DFT results

Q: What does r2SCAN molecular dynamics give for the recoil ejection of HfCl from the surface of chlorinated monoclinic HfO$_2$($\bar{1}$11) with 2.3 terminal and 6.9 bridging Cl per nm² (kick along the outward normal to the group HfCl as a whole with ligands that it shared with its neighbours, which has 4 Hf-O, 2 Hf-Cl and 2 Cl-Hf bonds to the surface and whose Hf lies 2.16 Å below the highest atom, 1.31 nm² cell at 0 K, one trajectory after a recoil of 22.87 eV, the departing fragment being the kicked atoms with any ligands that hung on them, less any that have broken away) (remark: may be off, as the trajectory didn't conserve energy well)?
A: The kinetic energy of the departing fragment along the normal (at 13.06 fs) is 20.73 eV, the kinetic energy of the departing fragment along the normal (at 23.65 fs) is 18.16 eV, the kinetic energy of the departing fragment along the normal (at 37.15 fs) is 15.61 eV, the kinetic energy of the departing fragment along the normal (at 51.36 fs) is 12.90 eV, the kinetic energy of the departing fragment along the normal (at 65.86 fs) is 9.77 eV and the kinetic energy of the departing fragment along the normal (at 85.14 fs) is 5.52 eV.

Task: estimate the r2SCAN molecular dynamics result for the recoil ejection of MoH from the surface of H/Mo(110) at a coverage of 21.5 atoms/nm² (kick along the outward normal to the group MoH as a whole with ligands that it shared with its neighbours, which has 10 Mo-Mo, 3 Mo-H and 1 H-Mo bonds to the surface and whose Mo lies 1.17 Å below the highest atom, 0.84 nm² cell at 0 K, one trajectory after a recoil of 10.29 eV, the departing fragment being the kicked atoms with any ligands that hung on them, less any that have broken away).
Answer: kinetic energy of the departing fragment along the normal (at 13.2 fs) 8.69 eV, kinetic energy of the departing fragment along the normal (at 23.99 fs) 7.89 eV, kinetic energy of the departing fragment along the normal (at 36.86 fs) 6.89 eV, kinetic energy of the departing fragment along the normal (at 52.11 fs) 5.68 eV, kinetic energy of the departing fragment along the normal (at 67.51 fs) 4.29 eV and kinetic energy of the departing fragment along the normal (at 87.31 fs) 2.51 eV